First-principles data

a 3-atom Ta cluster on β-Si3N4(10-10) with 4.5 NH2 and 4.5 NH per nm², lowest flat-lying form by r²SCAN+rVV10 (remark: the flat form isn't level) => minimum Ta–Ta distance within the cluster 2.45 Å, minimum distance to surface N atoms 2.18 Å, cluster net charge from Bader analysis 1.02 e, Σm_Hirshfeld over the cluster atoms (spin only) 0.8 μB, E_adh (vs. isolated cluster at its as-adsorbed geometry, positive if bound) 4.14 eV